Computed values

three-coordinated Si dangling-bond site (all three neighbours O) near the interface of SiO₂ on a Si(001) substrate, interface model 3, 3.6 Å into the amorphous SiO2 from interface 2, total charge 0, reaction: Si-H + HCl → Si-Cl + H2 by r²SCAN + harmonic transition-state theory (remark: one path at one site in one model; only H's modes are counted; no tunnelling; not checked against measurements) → kf,H/kf,D at 125 °C 2.4, kf,H/kf,D at 400 °C 1.9, factor by which the reverse reaction is faster with hydrogen than with deuterium at 125 °C 2.1, factor by which the reverse reaction is faster with hydrogen than with deuterium at 400 °C 2.1
ordinary near-interface N atom in the Si₃N₄/Si(001) system, 2.0 Å into the amorphous Si3N4 from interface 2, total charge +1, reaction: H in a bond of the channel → H on the interface's N by r²SCAN + harmonic transition-state theory (remark: one path at one site in one model; only H's modes are counted; no tunnelling; not checked against measurements) → kf,H/kf,D at 125 °C 1.8, kf,H/kf,D at 400 °C 1.6, factor by which the reverse reaction is faster with hydrogen than with deuterium at 125 °C 3.9, factor by which the reverse reaction is faster with hydrogen than with deuterium at 400 °C 2.3
oxygen vacancy close to the interface between SiO₂ and the polar faces of 4H-SiC (model 3), 0.6 Å into the amorphous SiO2 from interface 1, the Si face, (0001), of 4H-SiC against SiO2, total charge 0, reaction: Si-Si + H2 → Si-H + H-Si by r²SCAN + harmonic transition-state theory (remark: one path at one site in one model; only H's modes are counted; no tunnelling; not checked against measurements) → kf,H/kf,D at 125 °C 1.9, kf,H/kf,D at 400 °C 2.0, factor by which the reverse reaction is faster with hydrogen than with deuterium at 125 °C 3.4, factor by which the reverse reaction is faster with hydrogen than with deuterium at 400 °C 2.2
O vacancy near the interface of amorphous Al₂O₃ on single-layer MoS₂, 2.1 Å into the amorphous Al2O3 from interface 1, total charge 0, reaction: the O vacancy + H2 → 2 H on its cations by r²SCAN+rVV10 + harmonic transition-state theory (remark: one path at one site in one model; may include a change elsewhere in the stack; only H's modes are counted; no tunnelling; not checked against measurements) → kf,H/kf,D at 125 °C 3.0, kf,H/kf,D at 400 °C 2.3, factor by which the reverse reaction is faster with hydrogen than with deuterium at 125 °C 2.1, factor by which the reverse reaction is faster with hydrogen than with deuterium at 400 °C 1.7
an O vacancy near the interface of Al2O3 on As-terminated GaAs(001), 2.2 Å into the amorphous Al2O3 from interface 1, the upper As-terminated (001) face of GaAs against Al2O3, total charge +1, reaction: H in the O vacancy → the vacancy + H on a nearby anion by r²SCAN + harmonic transition-state theory (remark: one path at one site in one model; more than one step, with one saddle converged; only H's modes are counted; no tunnelling; not checked against measurements) → kf,H/kf,D at 125 °C 2.0, kf,H/kf,D at 400 °C 1.6, factor by which the reverse reaction is faster with hydrogen than with deuterium at 125 °C 4.9, factor by which the reverse reaction is faster with hydrogen than with deuterium at 400 °C 2.7
regular silicon–oxygen bond near the interface of amorphous SiO₂ on β-Ga₂O₃(2̄01), 1.7 Å into the amorphous SiO2 from interface 1, total charge 0, reaction: Si-O + H2 → Si-H + H-O by r²SCAN + harmonic transition-state theory (remark: one path at one site in one model; the bonds that change differ from those named; an end point may not be fully relaxed; more than one step, with one saddle converged; the reactants have a lower arrangement; only H's modes are counted; no tunnelling; not checked against measurements) → kf,H/kf,D at 125 °C 1.6, kf,H/kf,D at 400 °C 1.8
an O vacancy near the interface of amorphous HfO2 on amorphous SiO2, 1.3 Å into the amorphous HfO2 from interface 2, total charge 0, reaction: the O vacancy + H2 → 2 H on its cations by r²SCAN + harmonic transition-state theory (remark: one path at one site in one model; only H's modes are counted; no tunnelling; not checked against measurements) → kf,H/kf,D at 125 °C 2.1, kf,H/kf,D at 400 °C 1.9, factor by which the reverse reaction is faster with hydrogen than with deuterium at 125 °C 1.2, factor by which the reverse reaction is faster with hydrogen than with deuterium at 400 °C 1.3
missing O atom near the interface of amorphous La₂O₃ with amorphous SiO₂, 1.2 Å into the amorphous SiO2 from interface 1, total charge 0, reaction: Si-Si + H2 → Si-H + H-Si by r²SCAN + harmonic transition-state theory (remark: one path at one site in one model; may include a change elsewhere in the stack; only H's modes are counted; no tunnelling; not checked against measurements) → kf,H/kf,D at 125 °C 1.8, kf,H/kf,D at 400 °C 1.9, factor by which the reverse reaction is faster with hydrogen than with deuterium at 125 °C 2.7, factor by which the reverse reaction is faster with hydrogen than with deuterium at 400 °C 1.9